At the r2SCAN+rVV10 level, rhombohedral BaSrNI [R-3m, #166] shows a nearest neighbours (Sr–N) of 2.68 Å, a nearest neighbours (Ba–N) of 2.78 Å, a nearest neighbours (Sr–I) of 3.44 Å and a nearest neighbours (Ba–I) of 3.61 Å.
According to hybrid DFT (HSE06), rhombohedral Rb4DyHo3Se8 [R-3m, #166] (remark: 4f levels left out) has a computed band gap of 2.71 eV.